First-principles data

hexagonal zinc titanium oxide (Zn$_{2}$Ti$_{3}$O$_{8}$) in P6$_{3}$mc, hexagonal was studied in r2SCANh (remark: without LO-TO splitting), where its top optical phonon equals 747 cm-1.
monoclinic ordered In$_{0.75}$Ga$_{0.25}$N in Cm, monoclinic was studied in DFT (r2SCAN) (remark: without LO-TO splitting), where its top optical phonon equals 618 cm-1.